First-principles data

Formula; Space group; Case; Functional; Result
NiPt2AgCu4; Pmm2; -; GGA-PBEsol; formation energy -0.02 eV per atom
gamma-InSe; R3m; sheet, 3 layers; r2SCAN+D3(BJ); mean electron effective mass 0.16 electron masses
Ag7AuCuSn2; Cm; -; PET-OMat-S (machine-learned potential); elastic Debye temperature 158.2 K
Pd5Sn; Cmmm; -; r²SCAN; "lattice constant a 4.063 Å; lattice constant b 11.42 Å; lattice constant c 4.041 Å; density 11.53 g/cm³; mean distance to the nearest neighbour 2.773 Å; shortest distance between two atoms 2.773 Å"